First-principles data

## AgTeSe3 [C2/m, no. 12]
r2SCAN+rVV10 results
mean Bader basin volume (Ag): 22.4 Å³
mean Bader basin volume (Te): 26.9 Å³
mean Bader basin volume (Se): 26.0 Å³

## K2ThBr6 [P21/c]
r2SCAN+rVV10 results
mean Bader basin volume (K): 22.0 Å³
mean Bader basin volume (Th): 21.0 Å³
mean Bader basin volume (Br): 42.2 Å³

## Ta8NbW2 [C2/m, no. 12]
DFT-r2SCAN results
mean Bader basin volume (Ta): 17.1 Å³
mean Bader basin volume (Nb): 16.6 Å³
mean Bader basin volume (W): 19.9 Å³

## YIrIn4Ga [P4/mmm, no. 123]
DFT-r2SCAN results
mean Bader basin volume (Y): 16.5 Å³
mean Bader basin volume (Ir): 24.3 Å³
mean Bader basin volume (In): 22.4 Å³
mean Bader basin volume (Ga): 23.9 Å³

## Sr2CaLaSe4 [P2/m]
r2SCAN+rVV10 results
mean Bader basin volume (Sr): 19.3 Å³
mean Bader basin volume (Ca): 14.3 Å³
mean Bader basin volume (La): 23.1 Å³
mean Bader basin volume (Se): 38.0 Å³

## C12H19CuN5O2S [P-1, no. 2]
r2SCAN+rVV10 results
mean Bader basin volume (Cu): 10.2 Å³
mean Bader basin volume (C): 8.7 Å³
mean Bader basin volume (O): 15.0 Å³
mean Bader basin volume (N): 13.3 Å³
mean Bader basin volume (H): 5.9 Å³
mean Bader basin volume (S): 28.3 Å³

## Cs2Ba3I8 [C2/m, no. 12]
r2SCAN+rVV10 results
mean Bader basin volume (Cs): 41.1 Å³
mean Bader basin volume (Ba): 29.9 Å³
mean Bader basin volume (I): 60.2 Å³

## Cu3As [Pm-3m, no. 221]
DFT-r2SCAN results
mean Bader basin volume (Cu): 11.4 Å³
mean Bader basin volume (As): 16.7 Å³

## NiRu2Pt2 [I4/mmm]
DFT-r2SCAN results
mean Bader basin volume (Ni): 9.9 Å³
mean Bader basin volume (Ru): 13.1 Å³
mean Bader basin volume (Pt): 16.2 Å³

## Sc12Ir3Br16 [P-1, no. 2]
r2SCAN+rVV10 results
mean Bader basin volume (Sc): 11.4 Å³
mean Bader basin volume (Ir): 31.1 Å³
mean Bader basin volume (Br): 37.7 Å³

## Y2InSn2 [P4/mbm, no. 127]
DFT-r2SCAN results
mean Bader basin volume (Y): 18.2 Å³
mean Bader basin volume (In): 31.4 Å³
mean Bader basin volume (Sn): 33.5 Å³

## Fr6PoO6 [R-3, no. 148]
r2SCAN+rVV10 results
mean Bader basin volume (Fr): 37.2 Å³
mean Bader basin volume (Po): 12.5 Å³
mean Bader basin volume (O): 16.1 Å³

## Sc12Ni6Ge [Im-3, no. 204]
DFT-r2SCAN results
mean Bader basin volume (Sc): 13.9 Å³
mean Bader basin volume (Ni): 24.1 Å³
mean Bader basin volume (Ge): 37.2 Å³

## KC2O4N5·2H2O [P1]
r2SCAN+rVV10 results
mean Bader basin volume (K): 20.1 Å³
mean Bader basin volume (C): 5.9 Å³
mean Bader basin volume (O): 17.0 Å³
mean Bader basin volume (N): 11.0 Å³
mean Bader basin volume (H): 2.0 Å³

## BiPtF7 [P21/c, no. 14]
DFT-r2SCAN results
mean Bader basin volume (Bi): 15.8 Å³
mean Bader basin volume (Pt): 12.3 Å³
mean Bader basin volume (F): 14.4 Å³

## Sr3Ca2Zn2 [C2/m, no. 12]
DFT-r2SCAN results
mean Bader basin volume (Sr): 29.7 Å³
mean Bader basin volume (Ca): 27.1 Å³
mean Bader basin volume (Zn): 61.0 Å³

## Ta5W3 [Cmmm, no. 65]
DFT-r2SCAN results
mean Bader basin volume (Ta): 15.6 Å³
mean Bader basin volume (W): 19.5 Å³

## C8H10Br2N6O2Zn [P-1, no. 2]
r2SCAN+rVV10 results
mean Bader basin volume (Zn): 12.0 Å³
mean Bader basin volume (C): 7.8 Å³
mean Bader basin volume (O): 16.9 Å³
mean Bader basin volume (N): 14.4 Å³
mean Bader basin volume (H): 4.2 Å³
mean Bader basin volume (Br): 39.6 Å³

## C13H15CuN3O5 [Pc]
r2SCAN+rVV10 results
mean Bader basin volume (N): 14.4 Å³
mean Bader basin volume (H): 5.5 Å³
mean Bader basin volume (Cu): 10.2 Å³
mean Bader basin volume (C): 9.4 Å³
mean Bader basin volume (O): 16.5 Å³

## BaPt2P3 [P21/c]
DFT-r2SCAN results
mean Bader basin volume (Ba): 28.2 Å³
mean Bader basin volume (Pt): 25.5 Å³
mean Bader basin volume (P): 18.9 Å³

## TiGeSe [P4/nmm, no. 129]
DFT-r2SCAN results
mean Bader basin volume (Ti): 10.2 Å³
mean Bader basin volume (Ge): 17.9 Å³
mean Bader basin volume (Se): 23.1 Å³

## ScHf4In [Cmmm]
DFT-r2SCAN results
mean Bader basin volume (Sc): 13.2 Å³
mean Bader basin volume (Hf): 22.0 Å³
mean Bader basin volume (In): 32.6 Å³

## Nb3CS3 [P21/m, no. 11]
DFT-r2SCAN results
mean Bader basin volume (Nb): 12.3 Å³
mean Bader basin volume (C): 11.7 Å³
mean Bader basin volume (S): 22.0 Å³

## CaIr6Al12 [R-3m]
DFT-r2SCAN results
mean Bader basin volume (Ca): 16.3 Å³
mean Bader basin volume (Ir): 35.5 Å³
mean Bader basin volume (Al): 7.5 Å³